LaMgNiCd [Cmc21] | r2SCAN | shortest La–Ni bond length: 2.62 angstrom | shortest Mg–Ni bond length: 2.74 angstrom | shortest Ni–Cd bond length: 2.75 angstrom
La2Ir4Ge3Sb [P-4m2] | r2SCAN | orbital-resolved DOS at EF for La 5d (eV⁻¹ per La atom): 0.48 | orbital-resolved DOS at EF for La 4f (eV⁻¹ per La atom): 0.056 | orbital-resolved DOS at EF for Ir 5d (eV⁻¹ per Ir atom): 0.28 | orbital-resolved DOS at EF for Ge 4s (eV⁻¹ per Ge atom): 0.032 | orbital-resolved DOS at EF for Ge 4p (eV⁻¹ per Ge atom): 0.25 | orbital-resolved DOS at EF for Sb 5s (eV⁻¹ per Sb atom): 0.022
YNiRuSi2 [I-4m2] | r2SCAN | C11: 256 GPa | C12: 118 GPa | C13: 103 GPa | C33: 248 GPa | C44: 104 GPa | C66: 125 GPa
Mg2Be3(PO4)3(OH)·6H2O [P63] | r2SCAN | me*: 0.52 m0
RuRh2IrGa4 [R-3m] | r2SCAN | orbital-resolved DOS at EF for Ru 4d (eV⁻¹ per Ru atom): 0.37 | orbital-resolved DOS at EF for Rh 4d (eV⁻¹ per Rh atom): 0.21 | orbital-resolved DOS at EF for Ir 5d (eV⁻¹ per Ir atom): 0.21 | orbital-resolved DOS at EF for Ga 4s (eV⁻¹ per Ga atom): 0.027 | orbital-resolved DOS at EF for Ga 4p (eV⁻¹ per Ga atom): 0.061
RaPbSn [P3m1] | r2SCAN | volume: 39 Å3/atom
RbAg2PSe4 [I222] | r²SCAN+rVV10 | me*: 0.68 m0
La(CO3)(OH) [P212121] | r²SCAN shifted to the HSE06 gap | long-wavelength index of refraction: 1.73 | electronic dielectric constant: 2.98 | refractive index n (λ = 589 nm): 1.74 | Δn(λ → ∞): 0.062 | 589 nm birefringence: 0.064 | Vd: 64
Ni2ScGeO6 [P1] | r²SCAN+U | E above hull: 70 meV atom⁻¹ | crystallographic density Dx: 5.51 g/cc
Ba3InAlSi2 [Imm2] | r2SCAN | ⟨V_Bader⟩(Ba): 31.5 Å3 | ⟨V_Bader⟩(In): 33.3 Å3 | ⟨V_Bader⟩(Al): 19.2 Å3 | ⟨V_Bader⟩(Si): 41.4 Å3
Ti4MnPd15 [P4/mmm] | r2SCAN | magnetization: 0.18 T | spin polarization at the Fermi level: 13 %
Hf2V3Ir [R-3m], Mössbauer signal from 193Ir nuclei | r2SCAN | iridium isomer shift referenced to metallic iridium: 2.31 mm/s
BaMgPdSn2 [P4/nmm] | r2SCAN | wavelength at the reflectance minimum: 440 nm | reflectance at the dip: 38 %
ZrRh2Au [P4/mmm] | r2SCAN | orbital-resolved DOS at EF for Zr 4d (eV⁻¹ per Zr atom): 0.22 | orbital-resolved DOS at EF for Rh 4d (eV⁻¹ per Rh atom): 1.04 | orbital-resolved DOS at EF for Au 5d (eV⁻¹ per Au atom): 0.30
Cs3SbS4·H2O [P21/c] | HSE06 | calculated minimum vertical gap between the valence and conduction bands: 3.46 eV | calculated SOC-corrected band gap: 3.45 eV | calculated lowest direct energy gap with spin–orbit effects: 3.46 eV
MgZr4InN2 [P-6m2] | r2SCAN | N 2p orbital occupancy per atom: 4.0 | nitrogen 2p band centre (filled states only, Fermi level at zero): -5.37 eV